an InAlBSb3(010) slab (Cm) (8.3 Å thick film) was studied in r2SCAN, where its conduction band minimum below the vacuum level equals 4.3 eV.
Within r2SCAN-L, a 2D slab of InGaSeTe (remark: doubtful) is found to have a conduction band minimum below the vacuum level of 4.7 eV.
A 2D slab of Ga6Te2Se3S (Cm) (layer count 2) was studied in revTPSS (remark: doubtful), where its conduction band minimum below the vacuum level equals 4.0 eV.
The (010) surface of Na5InO4 (Pmmn) (3.8 Å film) was studied in r2SCAN, where its conduction band minimum below the vacuum level equals 2.4 eV.
Within PBEsol, a Rb2Cu2HfTe4(110) slab (C2/m) (11.9 Å thick film) is found to have a conduction band minimum below the vacuum level of 3.7 eV.
a SrZrSe3(010) slab (Pnma) (3.9 Å thick film) was studied in N12, where its conduction band minimum below the vacuum level equals 4.2 eV.
an InGaAlAs3(11-20) slab (P3m1) (6.2 Å thick film) was studied in r2SCAN, where its conduction band minimum below the vacuum level equals 4.7 eV.
A (100)-oriented film of Sc5SbSe5 (slab thickness of about 12 Å, indexed in the ordered cell, Sc atoms nearest the surface replaced with Bi) was studied in optB88-vdW, where its conduction band minimum below the vacuum level equals 4.0 eV.
a FeBi2HfO6(010) slab (P2_1/c) (9.0 Å thick film) was studied in AM05, where its conduction band minimum below the vacuum level equals 3.8 eV.
The (010) surface of NaCoNi2O6 (C2/m) (12.5 Å film) was studied in HSE12s, where its conduction band minimum below the vacuum level equals 5.0 eV.
Within PBEsol, a CuAlSSe(010) slab (Cc) (3.8 Å thick film) is found to have a conduction band minimum below the vacuum level of 3.4 eV.
Within r2SCAN, a RbHS(100) slab (Cmcm) (12.2 Å thick film) is found to have a conduction band minimum below the vacuum level of 1.0 eV.
A 2D slab of BiRhBr6 was studied in HSE06, where its conduction band minimum below the vacuum level equals 4.4 eV.
Within vdW-DF2, a 2D slab of InGaSe2 (Pmm2) (layer count 2) is found to have a conduction band minimum below the vacuum level of 5.5 eV.
Within LDA, a BeCdSe2(110) slab (I-42d) (8.0 Å thick film) is found to have a conduction band minimum below the vacuum level of 4.0 eV.
Within HSE06, an In3Al2AsSb4(100) slab (C2) (5.0 Å thick film) is found to have a conduction band minimum below the vacuum level of 3.7 eV.
A 2D slab of Zr6PS9Te2 (far configuration) was studied in HSE06, where its conduction band minimum below the vacuum level equals 4.8 eV.
Within HSE06, a CdZnO2(100) slab (Pna2_1) (8.8 Å thick film) is found to have a conduction band minimum below the vacuum level of 4.4 eV.
Within HSE06, a Cu2O3(010) slab (Fdd2) (14.9 Å thick film) is found to have a conduction band minimum below the vacuum level of 6.5 eV.
The (001) surface of SrV2O6 (C2/c) (11.2 Å film) was studied in PBEsol, where its conduction band minimum below the vacuum level equals 4.0 eV.
A 2D slab of SrInBF6 (P1) (layer count 2) was studied in HSE06 (remark: doubtful), where its conduction band minimum below the vacuum level equals 4.9 eV.
an elpasolite K2NaCrF6(110) slab (11.7 Å thick film) was studied in N12, where its conduction band minimum below the vacuum level equals 2.8 eV.
an InGaSb2(110) slab (Pmc2_1) (11.6 Å thick film) was studied in PBEsol, where its conduction band minimum below the vacuum level equals 4.0 eV.
A 2D slab of Sb6S4Se2Te3 was studied in LDA (remark: doubtful), where its conduction band minimum below the vacuum level equals 4.6 eV.
Within HISS+SOC, a CsNa2H2F(010) slab (Immm) (6.9 Å thick film) is found to have a conduction band minimum below the vacuum level of 0.6 eV.
a ZrTaN3(100) slab (Pnma) (5.7 Å thick film) was studied in LDA, where its conduction band minimum below the vacuum level equals 4.5 eV.
Within r2SCAN, a neutral missing selenium atom (V(Se)) (4-fold site) in a sheet of AgBSe2 (32 atoms per supercell) (remark: doubtful) is found to have a conduction band minimum below the vacuum level of 4.3 eV.
Within PBEsol, a Ba4SSe3(11-20) slab (R-3m) (11.5 Å thick film) is found to have a conduction band minimum below the vacuum level of 2.3 eV.
Within r2SCAN, a (010)-oriented film of SiS2 (approximately 12 Å thick, with Se on the outermost S sites) is found to have a conduction band minimum below the vacuum level of 3.9 eV.
The (010) surface of Cs2BaSn2S4 (C2/m) (6.2 Å film) was studied in r2SCAN, where its conduction band minimum below the vacuum level equals 2.1 eV.
Within rVV10, a 2D slab of CrS2 (R3m) (layer count 2) is found to have a conduction band minimum below the vacuum level of 5.2 eV.
As substituting for P in a sheet of GeP (1 in 18) was studied in SCAN, where its conduction band minimum below the vacuum level equals 4.4 eV.